{"compound": "Ir₅Sn₇", "space_group": "#107", "system": "In replacing Sn (site 1 of 3), 1 in 21", "method": "r²SCAN+SOC", "remark": "doubtful: it includes the strain energy of another functional's geometry", "ΔE_sub [eV]": 0.20}
{"compound": "Ga₄Al₂BP₇", "space_group": "#160", "system": "Sn replacing Ga (site 4 of 4), 1 in 16", "method": "HSE06", "remark": "doubtful: it includes the strain energy of another functional's geometry", "ΔE_sub [eV]": 2.01}
{"compound": "LaRhNiAl2", "space_group": "P4/nmm", "method": "r²SCAN", "calculated band-gap energy [eV]": 0.00}
{"compound": "V2CoNiSi2", "space_group": "R-3m", "system": "neutral V-on-Ni antisite, 24-atom cell, from the pure elements", "method": "MACE-MPA-0 (machine-learned potential)", "remark": "doubtful: it relaxed to a cell whose proportions differ from the given one's by over 8%", "ΔEf [eV]": 0.84}
{"compound": "MoOCl₄", "space_group": "#79", "method": "r²SCAN+D3(BJ)", "lattice constant a [Å]": 8.330, "lattice parameter c [Å]": 4.035}
{"compound": "Mg₃Hf₂TiN₆", "system": "(100)-oriented film, about 13 Å thick (on the ordered crystal's own axes), with Ca for the outermost Mg", "method": "HISS", "electron affinity (EA) [eV]": 1.18}
{"compound": "Ga₄Al₃As₆Sb", "space_group": "#160", "method": "optPBE-vdW", "calculated energy gap between occupied and unoccupied states [eV]": 0.000}
{"compound": "InAl₃PAs₃ (112̄0)", "space_group": "#156", "system": "6.1 Å film", "method": "r²SCAN", "electron affinity (EA) [eV]": 4.34}
{"compound": "RbTbS₂", "space_group": "#166", "system": "neutral Tb monovacancy, 28-atom cell", "method": "PBEsol", "net spin magnetic moment per cell [Bohr magnetons]": 39, "maximum local spin moment [Bohr magnetons]": 6.026}
{"compound": "La2SnSe5", "space_group": "Pbam", "system": "(100) surface, 4.0 Å film", "method": "r²SCAN+SOC", "electron affinity (EA) [eV]": 5.02}
{"compound": "In₅GaP₃As₃", "space_group": "#8", "system": "neutral In monovacancy (site 4 of 5), 36-atom cell, from the pure elements", "method": "WC", "remark": "doubtful: it includes the strain energy of another functional's geometry", "ΔEf [eV]": 3.92}
{"compound": "Y₃CBi", "space_group": "#194", "method": "SevenNet-l3i5 (machine-learned potential)", "remark": "without LO-TO splitting", "highest-frequency Γ mode without LO–TO splitting [cm⁻¹]": 494}